hybrid DFT (HSE06) gives Au incorporated on the As sublattice in monoclinic As2Te3 (Wyckoff position 4i, 6-fold coordinated by Te, average bond length 2.87 Å) (remark: this charge state isn't settled) a nearest-neighbour distance d_NN of Au (neighbour: Te), charge +2 of 2.63 Å, a displacement of Au from the lattice site in charge state +2 of 0.19 Å, a nearest-neighbour distance d_NN of Au (neighbour: Te), charge -2 of 2.61 Å and a displacement of Au from the lattice site in charge state -2 of 1.41 Å.